DFT results

| crystal | symmetry | system | method | remark | result |
|---|---|---|---|---|---|
| Y2AgO2 | I4/mmm | - | MS0 | - | theoretical band-gap energy 0.00 eV |
| NiAl7 | C2/m | - | PET-OMat-S (machine-learned potential) | without LO-TO splitting | highest Γ-point phonon frequency 385 1/cm |
| Pd3RuSi8 | Pm-3m | - | SevenNet-0 (machine-learned potential) | - | mean atomic volume 16.0 Å³/atom |
| Sc4SeS5 | Pm | - | GGA-PBEsol | - | electron band mass 0.78 m_e |
| PdCo8 | I4/mmm | - | HSE | doubtful: the cell isn't fully relaxed | mean atomic volume 12.4 Å³/atom |
| Rb3TeF | Pm-3m | - | HSE | - | theoretical direct gap Eg,dir 2.973 eV |
| Mg5Se2Te3 | I-4m2 | +0.8% uniaxial strain along [001] | optB88-vdW | - | mean atomic volume 30.8 Å³/atom |
| Ga2Al3P3As2 | Imm2 | - | mBEEF | - | ΔHf -0.61 eV atom⁻¹ |